Simulation summary

Within r2SCAN shifted to the HSE06 gap, As4 Cl3 Nd5 O12 in No. 13 (remark: 4f levels left out) is found to have an energy at which direct absorption first reaches 1 per micrometre of 5.11 eV, a calculated absorption onset relative to the band gap of 0.12 eV, an energy at which direct absorption first reaches 10 per micrometre of 5.32 eV, a direct contribution to the absorption coefficient at 589 nm of 0.00 per μm and a η_max of an ideal 0.5 μm thick solar cell (direct transitions only) of 0.0 %.
KYSeS in R3m was studied in r2SCAN+rVV10 shifted to the HSE06 gap, where its energy at which direct absorption first reaches 1 per micrometre equals 3.73 eV, its calculated absorption onset relative to the band gap equals 0.82 eV, its energy at which direct absorption first reaches 10 per micrometre equals 3.86 eV, its direct contribution to the absorption coefficient at 589 nm equals 0.00 per μm and its η_max of an ideal 0.5 μm thick solar cell (direct transitions only) equals 0.3 %.
Cs1 F6 Na1 Sn1 in No. 149 was studied in r2SCAN shifted to the HSE06 gap, where its energy at which direct absorption first reaches 1 per micrometre equals 8.18 eV, its calculated absorption onset relative to the band gap equals 0.34 eV, its energy at which direct absorption first reaches 10 per micrometre equals 8.55 eV, its direct contribution to the absorption coefficient at 589 nm equals 0.00 per μm and its η_max of an ideal 0.5 μm thick solar cell (direct transitions only) equals 0.0 %.
Ca1 Cu1 O2 in No. 65 was studied in r2SCAN shifted to the HSE06 gap, where its energy at which direct absorption first reaches 1 per micrometre equals 3.47 eV, its calculated absorption onset relative to the band gap equals 0.59 eV, its energy at which direct absorption first reaches 10 per micrometre equals 3.51 eV, its direct contribution to the absorption coefficient at 589 nm equals 0.00 per μm and its η_max of an ideal 0.5 μm thick solar cell (direct transitions only) equals 1.2 %.
Within r2SCAN shifted to the HSE06 gap, kasolite (PbUSiO6·H2O) is found to have an energy at which direct absorption first reaches 1 per micrometre of 3.77 eV, a calculated absorption onset relative to the band gap of 0.19 eV, an energy at which direct absorption first reaches 10 per micrometre of 4.33 eV, a direct contribution to the absorption coefficient at 589 nm of 0.00 per μm and a η_max of an ideal 0.5 μm thick solar cell (direct transitions only) of 0.4 %.
Within r2SCAN shifted to the HSE06 gap, Ba1 O3 Te1 in No. 62 is found to have an energy at which direct absorption first reaches 1 per micrometre of 4.62 eV, a calculated absorption onset relative to the band gap of 0.21 eV, an energy at which direct absorption first reaches 10 per micrometre of 4.93 eV, a direct contribution to the absorption coefficient at 589 nm of 0.00 per μm and a η_max of an ideal 0.5 μm thick solar cell (direct transitions only) of 0.0 %.
Within r2SCAN+U shifted to the HSE06 gap, Co(VO)2(PO4)2·4H2O in No. 2 is found to have an energy at which direct absorption first reaches 1 per micrometre of 4.98 eV, a calculated absorption onset relative to the band gap of 0.89 eV, an energy at which direct absorption first reaches 10 per micrometre of 5.72 eV, a direct contribution to the absorption coefficient at 589 nm of 0.00 per μm and a η_max of an ideal 0.5 μm thick solar cell (direct transitions only) of 0.0 %.
Within r2SCAN+rVV10 shifted to the HSE06 gap, C8H7F3O in No. 19 is found to have an energy at which direct absorption first reaches 1 per micrometre of 5.51 eV, a calculated absorption onset relative to the band gap of 0.35 eV, an energy at which direct absorption first reaches 10 per micrometre of 5.51 eV, a direct contribution to the absorption coefficient at 589 nm of 0.00 per μm and a η_max of an ideal 0.5 μm thick solar cell (direct transitions only) of 0.0 %.
B1 Cu2 Fe1 O5 in No. 14 was studied in r2SCAN+U shifted to the HSE06 gap, where its energy at which direct absorption first reaches 1 per micrometre equals 3.30 eV, its calculated absorption onset relative to the band gap equals 0.14 eV, its energy at which direct absorption first reaches 10 per micrometre equals 3.58 eV, its direct contribution to the absorption coefficient at 589 nm equals 0.00 per μm and its η_max of an ideal 0.5 μm thick solar cell (direct transitions only) equals 2.2 %.
Within r2SCAN+rVV10 shifted to the HSE06 gap, Br1 Li1 O2 Te1 in No. 11 is found to have an energy at which direct absorption first reaches 1 per micrometre of 3.88 eV, a calculated absorption onset relative to the band gap of 0.36 eV, an energy at which direct absorption first reaches 10 per micrometre of 3.91 eV, a direct contribution to the absorption coefficient at 589 nm of 0.00 per μm and a η_max of an ideal 0.5 μm thick solar cell (direct transitions only) of 0.1 %.
Within r2SCAN shifted to the HSE06 gap, Ca1 K2 O7 P2 in No. 14 is found to have an energy at which direct absorption first reaches 1 per micrometre of 7.90 eV, a calculated absorption onset relative to the band gap of 1.11 eV, an energy at which direct absorption first reaches 10 per micrometre of 8.74 eV, a direct contribution to the absorption coefficient at 589 nm of 0.00 per μm and a η_max of an ideal 0.5 μm thick solar cell (direct transitions only) of 0.0 %.
Ac2 Ge1 Mo1 O8 in No. 82 was studied in r2SCAN shifted to the HSE06 gap, where its energy at which direct absorption first reaches 1 per micrometre equals 3.97 eV, its calculated absorption onset relative to the band gap equals 0.06 eV, its energy at which direct absorption first reaches 10 per micrometre equals 4.73 eV, its direct contribution to the absorption coefficient at 589 nm equals 0.00 per μm and its η_max of an ideal 0.5 μm thick solar cell (direct transitions only) equals 0.0 %.
Within r2SCAN shifted to the HSE06 gap, Ce1 Gd1 O2 S1 in No. 156 is found to have an energy at which direct absorption first reaches 1 per micrometre of 2.79 eV, a calculated absorption onset relative to the band gap of 0.05 eV, an energy at which direct absorption first reaches 10 per micrometre of 2.84 eV, a direct contribution to the absorption coefficient at 589 nm of 0.00 per μm and a η_max of an ideal 0.5 μm thick solar cell (direct transitions only) of 6.7 %.
C18H20Br2N4O6 in No. 2 was studied in r2SCAN+rVV10 shifted to the HSE06 gap, where its energy at which direct absorption first reaches 1 per micrometre equals 4.22 eV, its calculated absorption onset relative to the band gap equals 0.04 eV, its energy at which direct absorption first reaches 10 per micrometre equals 4.25 eV, its direct contribution to the absorption coefficient at 589 nm equals 0.00 per μm and its η_max of an ideal 0.5 μm thick solar cell (direct transitions only) equals 0.0 %.
Ni9 O10 Zn1 in No. 2 was studied in r2SCAN+U shifted to the HSE06 gap, where its energy at which direct absorption first reaches 1 per micrometre equals 4.80 eV, its calculated absorption onset relative to the band gap equals 0.70 eV, its energy at which direct absorption first reaches 10 per micrometre equals 4.99 eV, its direct contribution to the absorption coefficient at 589 nm equals 0.00 per μm and its η_max of an ideal 0.5 μm thick solar cell (direct transitions only) equals 0.0 %.
Within r2SCAN shifted to the HSE06 gap, Gd5As2O10Cl in C2/m is found to have an energy at which direct absorption first reaches 1 per micrometre of 4.52 eV, a calculated absorption onset relative to the band gap of 0.04 eV, an energy at which direct absorption first reaches 10 per micrometre of 4.69 eV, a direct contribution to the absorption coefficient at 589 nm of 0.00 per μm and a η_max of an ideal 0.5 μm thick solar cell (direct transitions only) of 0.0 %.